compound, symmetry, system, theory, remark, result
low-cristobalite SiO2(101) (single-silanol coverage: 4.9 nm⁻²), -, "band of the Mo-O stretch of O bonded to Mo and Si (mixed with the Si-O stretch of O bonded to Mo and Si; one mode per cell) at the reacting site before the step O-MoCl4* + AlMe3 → O-MoMeCl3* + AlMe2Cl (earlier: MoCl5 binds at O-H and loses Cl as HCl), 1.6 nm² cell", r2SCAN+rVV10, -, d_avg of the bonds involved in the stretching mode 1.791 Å; longitudinal interatomic force constant (Cartesian IFC) of the bond 28.7 eV/Å²; fraction of the band's vibrational character from the assigned motion 54 %
amorphous indium gallium zinc oxide with an atomic ratio of In:Ga:Zn = 1:4:1, -, "O atom (bonded to 1 In and 2 Ga; 2.72 Å from the defect) at an O vacancy holding one H (charge -1; as H on metal; the missing O was bonded to 1 In, 1 Ga and 1 Zn; nearest metals Zn at 2.2 Å, Ga at 2.2 Å, In at 2.5 Å, Ga at 2.8 Å and Zn at 3.1 Å)", DFT (r2SCAN), "not checked against measurements; a learned potential made the glass; it may ionize in a larger cell; metals trap two of the electrons, and in HSE06 such forms are almost never as stable as charge +1; without the cell's charged background, about 0.2 eV higher per unit of positive charge; with the core hole its sign may differ", "initial-state O 1s core-level binding energy shift relative to the O average in the defect-free film 0.03 eV; O 1s binding energy shift in the initial-state approximation, relative to the same atom without the defect -0.11 eV"
Mo(PF3)5 on Mo/N-terminated β-Mo2N(001), -, -, rev-vdW-DF2, "some starts fell apart, so it may be short-lived", total net Bader charge summed over the adsorbate atoms -1.10 e; adsorption-induced work function change at a coverage of one adsorbate per 1.62 nm² 0.63 eV; highest-frequency harmonic mode of the adsorbate 863 1/cm
clean a-Al2O3 slab, -, "O atom (bonded to H and C; donating an H bond to O) of intact adsorbed acetic acid, coverage 0.90 per nm²", r2SCAN on r2SCAN+rVV10 geometries, "one small patch, and a learned potential made the glass; at best metastable, as a reacted form is lower", "initial-state Bader charge of O (no core hole) -1.23 e; QTAIM charge of O in the presence of the core hole, including the hole's charge -0.71 e; ΔN_Bader of the adsorbate (core-hole state minus ground state, overestimates charge transfer) 0.16"
SiC, P63mc, "B on Si's site at the Si core of the basal 90° Shockley partial, 4H polytype, Burgers vector 1/3⟨1-100⟩, line along ⟨11-20⟩, glide plane (0001), core structure: glide set, with the single-period reconstruction, one defect per 12.3 Å of line", dielectric-dependent r2SCAN hybrid on r2SCAN geometries, the same calculation in r2SCAN missed its lab check in Si, "Eb to the dislocation (Eb > 0 attractive), EF at midgap, q_core = 0, q_bulk = -1 1.24 eV"
a bilayer of ZrSSe (Se-Zr-S from the bottom) on SnS2 sliding from AbC AbC to AbC BcA stacking, -, "sites lettered from the bottom, anions in capitals, strained to a common lattice", DFT-LDA, not checked against measurements, max. interlayer shear stress τ_max leaving AbC AbC stacking order 644 MPa
"hydroxylated rutile SnO2(110), with 4.7 terminal OH and 4.7 bridging OH per nm²", -, "reaction O-H* + O-Sn(OH)3* → (O)2Sn(OH)2* + H2O (condensation; following O-H* + SnCl4 → O-SnCl3* + HCl and then O-SnCl3* + H2O → O-SnCl2(OH)* + HCl and then O-SnCl2(OH)* + H2O → O-SnCl(OH)2* + HCl and then O-SnCl(OH)2* + H2O → O-Sn(OH)3* + HCl; the grafted Sn is bonded to one O and one OH of the surface), 1.29 nm² cell", r2SCAN+rVV10, sensitive to the slab's thickness, Bader charge on the reacting Sn atom in the transition state 2.54 e; Bader charge on the reacting H atom in the transition state 0.66 e
As on Ga's site with added H near the interface of Al2O3 on cation-terminated In0.5Ga0.5As(001), -, "3.1 Å into the In0.5Ga0.5As from interface 1, the upper cation-terminated (001) face of In0.5Ga0.5As against Al2O3", hybrid DFT (HSE06), one site in one model; the passivant doesn't stay bonded at the defect; not checked against measurements, "Eb (>0 bound) vs. interstitial H at 7.3 Å in In0.5Ga0.5As, EF = E_VBM(In0.5Ga0.5As) 0.22 eV; energy gained by moving H from an interstitial site 7.3 Å into In0.5Ga0.5As to the bound site, EF at the gap centre of In0.5Ga0.5As 0.71 eV"
gas-phase oxidative addition of CH3OH to Ir(CH2CHCH2)(CO)3 to form IrH(CH2CHCH2)(CH3O)(CO)3, -, -, transition-state theory with Eckart tunneling on PW6B95-D3(BJ)//ωB97X-D3(BJ), the same calculation in ωB97M-V missed its lab check on rates; may be far slower at low pressure, log10 k_HPL at 100 °C (k in cm³/molecule/s) -41.2; log10 k_HPL at 200 °C (k in cm³/molecule/s) -35.6; log10 k_HPL at 300 °C (k in cm³/molecule/s) -31.8; log10 k_HPL at 400 °C (k in cm³/molecule/s) -29.1
ScAl, Pm-3m, "Pt migration by the vacancy mechanism, on Al's site, paired with a vacancy of Al", PBEsol on r2SCAN geometries, "not checked against measurements; the whole cell distorts, so it may depend on the cell's size; an upper bound; activation energies built on it missed their lab check", "activation energy for migration in three dimensions 2.72 eV; E_saddle,max (solute hops) − E_min (solute–vacancy pair) 2.24 eV"
amorphous indium gallium zinc oxide with an atomic ratio of In:Ga:Zn = 5:1:3, -, "O atom (bonded to 2 In and 2 Zn; 3.03 Å from the defect) at an O vacancy holding one H (charge +1; as H on metal; the missing O was bonded to 2 In and 2 Zn; nearest metals Zn at 1.9 Å, Zn at 2.0 Å, In at 2.2 Å, In at 2.4 Å and Ga at 3.3 Å)", DFT (r2SCAN), "not checked against measurements; a learned potential made the glass; without the cell's charged background, about 0.2 eV higher per unit of positive charge; with the core hole its sign may differ", "initial-state O 1s core-level binding energy shift relative to the O average in the defect-free film -0.09 eV; O 1s binding energy shift in the initial-state approximation, relative to the same atom without the defect 0.00 eV"
AlCl3 adsorbed on Al-terminated θ-CuAl2(001) precovered with 2.2 Me-amd per nm², -, "1.83 nm² cell, Me-amd: N,N'-dimethylacetamidinate", RPBE//rev-vdW-DF2, the same calculation in rev-vdW-DF2 missed its lab check on clean surfaces; the layer has a lower arrangement that the search missed, "surface binding energy of the adsorbate, Eb (negative if bound) -0.71 eV"
AsGa, -, "(Si_As + V_As) complex, net spin 1 μB at charge +1 and 0 μB at charge 0", hybrid DFT (HSE06), one charge is never the lowest (negative U); such energies were too low in their lab check, "classical (Franck-Condon) emission energy for radiative electron capture at charge +1 0.59 eV; vertical optical ionization energy, hole to the valence band, initial charge state +1 0.76 eV"
P on O's site in free-standing monolayer BiOCl, -, -, r2SCAN+rVV10, a further charge may be stable, stable charge state at midgap Fermi level 2 e
"initially bare tetragonal SrTiO3(001), TiO2-ended, after replacing 9.9 O per nm² by 2 F each", -, 1.21 nm² cell, r2SCAN+rVV10, "a rebuilt layer, which a real surface needn't reach; from a provisional projection; the slab may be too thin", pre-modification ⟨ICOHP(Sr–O)⟩ over unbroken backbonds of outward-displaced surface Sr coordinated by 5 added F -0.60 eV; mean ICOHP after surface treatment for the intact strontium–oxygen back bonds of a lifted surface Sr attached to 5 added F -0.15 eV
"aqueous conversion of [Cd(C2H7O7P2)(H2O)4]⁺ (octahedral, singlet, ligand bound by 1 alcohol OH and 1 phosphoryl O, protonated at coordinated alcohol O and phosphoryl O ×3) to [Cd(C2H7O7P2)(H2O)3]⁺ (octahedral, singlet, ligand bound by 1 alcohol OH and 2 phosphoryl O, protonated at coordinated alcohol O and phosphoryl O ×3)", -, "balanced by liquid water; ligand, in any protonation state: 1-hydroxyethane-1,1-diphosphonate", PBE0-D3(BJ)/SMD//B3LYP-D4 with no outer waters, not checked against measurements, standard Gibbs energy change at 25 °C -0.8 kJ mol⁻¹